DFT results

oxygen vacancy in amorphous In–Ga–Zn–O (In:Ga:Zn = 3:2:1) (174-atom model no. 5) was studied in r2SCAN + transition-state theory (remark: a learned potential made the glass; not checked against measurements), where its log10 of the defect's diffusivity in cm²/s (at 100 °C, Fermi level at the conduction band minimum, with trapping at charge 0) equals -18.0, its log10 of the defect's diffusivity in cm²/s (at 200 °C, Fermi level at the conduction band minimum, with trapping at charge 0) equals -14.6, its log10 of the defect's diffusivity in cm²/s (at 300 °C, Fermi level at the conduction band minimum, with trapping at charge 0) equals -12.4 and its log10 of the defect's diffusivity in cm²/s (at 400 °C, Fermi level at the conduction band minimum, with trapping at charge 0) equals -10.9.